Simulation summary

Ca3PdGa3Ge2 [P31m], Sn substituting for Ge, 1 in 6 / DFT-HSE06 / near-Fermi-level density of states (DOS, window half-width ≈ 0.4 eV) 0.284 states/eV per atom
TaNb2Si4Ge2 [P1] / PET-OMAD-S (machine-learned potential) / isotropic shear modulus μ (Hill approximation) 116.6 GPa / aggregate Young's modulus Y (VRH) 282.3 GPa / ω_max(Γ) of the simulation cell 373.6 cm^-1 / enthalpy of mixing ΔH_mix from the C222 end members TaNb₂Ge₆ and TaNb₂Si₆ 14.39 meV/atom / Poisson's ratio (Voigt–Reuss–Hill average) 0.210 / longitudinal sound speed in the polycrystalline material 6.405 km s⁻¹
orthorhombic RuIrO₄ [Cmmm] / DFT-PBEsol / E_form -1.0 eV/atom
ZnCdSn2As4 [I-4] / PBEsol+D3(BJ)+U / volume 26 Å³/atom
orthorhombic MgCd₅Y₃Ag₃ [Imm2] / DFT-PBEsol / volume 21 Å³/atom
tetragonal Ca₂LaAgF₈ [I4/mmm], Ca-site Y, 1-in-4 replacement / DFT-HSE06 (remark: doubtful: it includes the strain energy of another functional's geometry) / ΔE_sub 1.1 eV
Ca2NiN2 [I4/mmm] / r2SCAN+rVV10 / maximum site-projected spin moment 1.121 μB
La3Cu2Zn7 [C2/m], (100) surface, 4.4 Å film / DFT-r2SCAN / WF 3.2 eV